Computed values

When PbCdTe<sub>2</sub> in R-3m is calculated with MACE-MPA-0 (machine-learned potential), the shear modulus (Hill average) is 16.02 GPa, the Young's modulus (Hill average) is 42.63 GPa, the elastic constant C11 is 61.96 GPa, the elastic constant C12 is 33.86 GPa, the elastic constant C13 is 30.70 GPa and the elastic constant C33 is 62.46 GPa.
When ordered In0.25Ga0.25Al0.5As0.5Sb0.5 in Fmm2 is calculated with PBE+D3(BJ), the shear modulus (Hill average) is 30.96 GPa, the Young's modulus (Hill average) is 78.59 GPa, the highest zone-centre vibration of the computed cell is 337.7 cm⁻¹ and the energy of mixing from GaAlAsSb and InAlAsSb in the Pmm2 structure is -0.942 meV/atom.
When Cs3RbBr2I2 in R-3m is calculated with PET-MAD-S 1.6 (machine-learned potential), the shear modulus (Hill average) is 5.00 GPa, the Young's modulus (Hill average) is 12.83 GPa, the elastic constant C11 is 16.39 GPa, the elastic constant C12 is 4.73 GPa, the elastic constant C13 is 8.41 GPa and the elastic constant C33 is 12.19 GPa.
We ran GFN1-xTB (tight binding) on In<sub>2</sub>Ga<sub>2</sub>AlP<sub>4</sub>As in Cm and found that its shear modulus (Hill average) is 31.74 GPa, its Young's modulus (Hill average) is 82.57 GPa, its highest zone-centre vibration of the computed cell is 418.1 cm⁻¹, its Poisson's ratio (Hill average) is 0.301, its Vickers hardness (empirical estimate) is 4.793 GPa and its longitudinal speed of sound in a polycrystal is 5.144 km/s.
When TiTaNbC<sub>3</sub> in Imm2 is calculated with MACE-MPA-0 (machine-learned potential), the shear modulus (Hill average) is 209.0 GPa, the Young's modulus (Hill average) is 515.6 GPa, the Poisson's ratio (Hill average) is 0.233, the longitudinal speed of sound in a polycrystal is 8.137 km/s, the transverse speed of sound in a polycrystal is 4.798 km/s and the elastic Debye temperature is 713.8 K.
When HfTiSi<sub>4</sub> in Amm2 is calculated with PET-OMAD-S (machine-learned potential), the shear modulus (Hill average) is 94.17 GPa and the Young's modulus (Hill average) is 228.5 GPa.
When Ti3Ni3Cd2Si in Amm2 is calculated with MACE-MPA-0 (machine-learned potential), the shear modulus (Hill average) is 36.98 GPa, the Young's modulus (Hill average) is 100.5 GPa and the highest zone-centre vibration of the computed cell is 350.3 cm⁻¹.
When K<sub>4</sub>Mg<sub>3</sub>NiF<sub>12</sub> in Im-3m is calculated with PET-OMat-S+D3(BJ) (machine-learned potential), the shear modulus (Hill average) is 45.10 GPa, the Young's modulus (Hill average) is 112.3 GPa, the highest zone-centre vibration of the computed cell is 497.4 cm⁻¹, the energy of mixing from KNiF3 and KMgF3 in the Pm-3m structure is -0.993 meV/atom, the Poisson's ratio (Hill average) is 0.245 and the longitudinal speed of sound in a polycrystal is 6.367 km/s.
When K<sub>2</sub>NaLiTa<sub>4</sub>O<sub>12</sub> in Amm2 is calculated with SevenNet-l3i5 (machine-learned potential), the shear modulus (Hill average) is 82.19 GPa, the Young's modulus (Hill average) is 208.7 GPa and the highest zone-centre vibration of the computed cell is 915.4 cm⁻¹.
We ran GFN1-xTB (tight binding) on Ga<sub>3</sub>AlSbPAs<sub>2</sub> in Pm and found that its shear modulus (Hill average) is 29.02 GPa, its Young's modulus (Hill average) is 75.23 GPa and its highest zone-centre vibration of the computed cell is 365.2 cm⁻¹.
Experimentally, CsI (CsCl type, Pm-3m) has a shear modulus of 7.37 GPa (286 K, Hill average of single-crystal elastic constants, ultrasonic pulse). Experimentally, CsI (cubic, Pm-3m) has a Young's modulus of 18 GPa (293 K, polycrystal average from single-crystal data) and a Poisson's ratio of 0.27 (polycrystal, 293 K). We ran PET-OMat-S (machine-learned potential) on B1 caesium iodide and found that its shear modulus (Hill average) is 3.71 GPa, its Young's modulus (Hill average) is 9.62 GPa, its elastic constant C11 is 18.47 GPa, its elastic constant C12 is 2.52 GPa, its elastic constant C44 is 2.10 GPa and its Poisson's ratio (Hill average) is 0.295.
When K<sub>2</sub>Na<sub>4</sub>MnCl<sub>8</sub> in I4/mmm is calculated with DFT-PBEsol, the shear modulus (Hill average) is 10.38 GPa, the Young's modulus (Hill average) is 26.57 GPa, the highest zone-centre vibration of the computed cell is 232.3 cm⁻¹, the largest spin moment on one atom is 4.333 μB, the energy of mixing from Na6MnCl8 and K6MnCl8 in the Fm-3m structure is 33.20 meV/atom and the Poisson's ratio (Hill average) is 0.280.
When CdMg3SeS3 in Pmm2 is calculated with PET-MAD-S 1.6 (machine-learned potential), the shear modulus (Hill average) is 19.36 GPa, the Young's modulus (Hill average) is 52.08 GPa, the highest zone-centre vibration of the computed cell is 355.9 cm⁻¹, the Poisson's ratio (Hill average) is 0.345, the longitudinal speed of sound in a polycrystal is 5.137 km/s and the transverse speed of sound in a polycrystal is 2.498 km/s.
We ran MACE-MPA-0 (machine-learned potential) on D019 Mg<sub>3</sub>Sn and found that its shear modulus (Hill average) is 13.46 GPa, its Young's modulus (Hill average) is 36.49 GPa, its elastic constant C11 is 62.15 GPa, its elastic constant C12 is 33.68 GPa, its elastic constant C13 is 31.22 GPa and its elastic constant C33 is 62.93 GPa.
When ZrTiGe<sub>2</sub>O<sub>8</sub> in Immm is calculated with MACE-MPA-0 (machine-learned potential), the shear modulus (Hill average) is 101.9 GPa, the Young's modulus (Hill average) is 260.0 GPa and the energy of mixing from TiGeO4 and ZrGeO4 in the Cmmm structure is 7.586 meV/atom.
When InGaAsN in Pmc21 is calculated with PET-MAD-S 1.6 (machine-learned potential), the shear modulus (Hill average) is 38.65 GPa, the Young's modulus (Hill average) is 102.1 GPa, the highest zone-centre vibration of the computed cell is 566.3 cm⁻¹ and the energy of mixing from InGaN2 and InGaAs2 in the Pmc21 structure is 113.8 meV/atom.